Simulation summary

Crystal & Space group & System & Method & Result & measured \\
\hline
Ca$_{3}$ZnO$_{4}$ & Pm-3m & - & PBE & calculated density 3.910 g/cc; mean nearest-neighbour distance 2.366 angstrom; unit-cell edge length a 4.733 angstrom; mean Ca-site bond distance (CN = 6) 2.366 angstrom & - \\
Cs$_{2}$ZrBrI$_{5}$ & I4mm & - & LDA & volume 38.5 A^3/atom & - \\
SbVSe$_{4}$ & P-6m2 & on the lattice of SbVS4 & LDA & magnetic moment 0.10 Bohr magnetons per atom & - \\
ordered CuIn$_{0.5}$Ga$_{0.5}$O$_{2}$ & P-3m1 & +2.4% biaxial strain in the (10-10) plane, other dimensions held & PBE & mean nearest-neighbour distance 1.957 angstrom; d$_{min}$(O–first shell) 1.898 angstrom; longest center-to-vertex distance in the O coordination polyhedron 2.125 angstrom & - \\
SrPbTi$_{2}$O$_{6}$ & P4/mmm & - & SevenNet-0 (machine-learned potential) & volume 12.4 A^3/atom & - \\
NaMgAs & P4/nmm & -2.25% biaxial strain in the (001) plane & optB86b-vdW & E$_{strained}$ − E$_{unstrained}$ 6.376 meV per atom; ⟨σ$_{∥}$⟩ (tension positive) -1.922 GPa & - \\
ZrCo$_{2}$ & Fd-3m & - & PBEsol & calculated density 8.838 g/cc; mean nearest-neighbour distance 2.542 angstrom; unit-cell edge length a 6.799 angstrom; mean Co-site bond distance (CN = 6) 2.404 angstrom & density 8.46 g/cm³, a = 6.9 Å (C15) \\
Hg$_{3}$S$_{2}$Se & Cc & - & MACE-MPA-0 (machine-learned potential) & volume 28.4 A^3/atom & - \\